{"formula": "SrMg2S3", "sg": "P-3m1", "xc": "PBEsol", "E_form [eV per atom]": -1.66}
{"formula": "SrRuCoAs2", "sg": "I-4m2", "xc": "HSE06", "softest optical mode frequency at q = 0 (negative if unstable) [1/cm]": 104.1}
{"formula": "RbNaZrF6", "sg": "P312", "xc": "PET-MAD-S 1.6 (machine-learned potential)", "remark": "without LO-TO splitting", "highest phonon wavenumber at q = 0 (without LO–TO splitting) [1/cm]": 558}
{"formula": "V6CrMo3", "sg": "Amm2", "xc": "PET-OMat-S (machine-learned potential)", "bulk elastic modulus [GPa]": 204}
{"formula": "In3BP3As", "sg": "Cm", "xc": "HISS", "computed electronic band gap [eV]": 1.03}
{"formula": "WNbS4", "sg": "P-6m2", "xc": "HSE06+D3(BJ)", "E_form [eV per atom]": -1.12}
{"formula": "K2PbSe2O8", "sg": "R-3m", "xc": "LDA", "highest Gamma-point phonon wavenumber of the calculated cell [1/cm]": 868.5}
{"formula": "ZrTiN2", "sg": "R-3m", "xc": "PBEsol", "phonon-induced electrical resistivity parallel to the basal plane at 300 K [μΩ·cm]": 15.86, "phonon-limited resistivity along the c axis at 300 K [μΩ·cm]": 14.56, "electron-phonon mass enhancement parameter λ": 0.695, "average distance an electron travels between collisions at 300 K [nm]": 4.585}
{"formula": "NbCu", "sg": "P4/mmm", "xc": "HSE06", "bulk elastic modulus [GPa]": 166}
{"formula": "Ba2SrCa", "sg": "Cmm2", "xc": "PET-MAD-S 1.6 (machine-learned potential)", "average volume per atom [A^3/atom]": 55.3}
{"formula": "BaSr3Mg2As4", "sg": "Cm", "xc": "r2SCAN", "hole effective mass (harmonic mean over directions) [m₀]": 0.483}
{"formula": "BeNaAgSiSe4", "sg": "I-4", "case": "uniaxial [110] strain of -1.6%", "xc": "PBEsol", "remark": "without LO-TO splitting", "highest phonon wavenumber at q = 0 (without LO–TO splitting) [1/cm]": 503}
{"formula": "PtNi5", "sg": "P-6m2", "xc": "PBEsol", "average volume per atom [A^3/atom]": 11.5}
{"formula": "Li2GeSe3", "sg": "Cc", "xc": "MACE-MPA-0 (machine-learned potential)", "softest optical mode frequency at q = 0 (negative if unstable) [1/cm]": 49.55}
{"formula": "4H-ZnS", "case": "uniaxial [0001] strain of -1%", "xc": "vdW-DF", "energy relative to the unstrained structure [meV per atom]": 0.872, "uniaxial stress (tension positive) [GPa]": -1.233}
{"formula": "L12 Pt3Ti", "sg": "Pm-3m", "xc": "HSE06", "remark": "doubtful", "average DOS within approximately ±0.2 eV of the Fermi level [states/eV per atom]": 0.215}
{"formula": "Na2Te", "sg": "P4/nmm", "xc": "HSE06", "computed lowest direct band-gap energy E_dir [eV]": 2.407}
{"formula": "ZrInSe", "sg": "P4/nmm", "xc": "SCAN", "average DOS within approximately ±0.2 eV of the Fermi level [states/eV per atom]": 0.460}
{"formula": "Cd2MgHg2ZnS6", "sg": "Cm", "case": "ε_biax = -3% in the (001) plane", "xc": "PBEsol", "remark": "without LO-TO splitting", "highest phonon wavenumber at q = 0 (without LO–TO splitting) [1/cm]": 374}
{"formula": "Ti2Si3", "sg": "P63/mmc", "xc": "PBEsol", "average volume per atom [A^3/atom]": 16.1}
{"formula": "Bi3SbO2Te4", "sg": "Cm", "case": "at the lattice parameters of Bi3SbO2Se4", "xc": "r²SCAN+D3(BJ)-ATM", "computed lowest direct band-gap energy E_dir [eV]": 0.713}
{"formula": "MgIn2SnN4", "sg": "I-42m", "xc": "r²SCAN+D3(BJ)-ATM", "E_form [eV per atom]": -0.32}
{"formula": "MoCu4", "sg": "I4/m", "xc": "PBEsol", "intrinsic resistivity at 300 K [μΩ·cm]": 43.7}
{"formula": "BaSrPtCl", "sg": "P21/m", "xc": "MACE-MPA-0 (machine-learned potential)", "softest optical mode frequency at q = 0 (negative if unstable) [1/cm]": 43.07}